The initial uptake of tricarbonyl(trimethylenemethane)ruthenium after the inhibitor aniline (100 Pa; a full layer wherever it stays) on bare TiN(100) vs. amorphous SiO<sub>2</sub> (4.1 OH nm⁻²) (p<sub>precursor</sub> = 10 Pa) was studied in transition-state theory on optB88-vdW//r²SCAN+rVV10 (no better than guessing on published processes) (remark: r2SCAN+rVV10 missed its lab check on sticking probabilities; first steps on ideal surfaces, not a film's selectivity; one patch of a glass that a learned potential made; the reference surface relaxed to a lower form; the slab has a lower form; this approach missed its lab check on selectivity; uptake on TiN(100) is rough), where its log10 of the uptake rate on TiN(100) over that on SiO2 (150 °C) equals -51.7.